- CoNiSi4 (No. 166): DFT-r2SCAN energy given off on taking up solid Cu 0.02 eV per Cu atom, mass that the first step takes up as Cu 221.1 %
- titanium dioxide(B) (No. 12): DFT-r2SCAN energy given off on taking up solid Cu 0.00 eV per Cu atom, mass that the first step takes up as Cu 0.0 %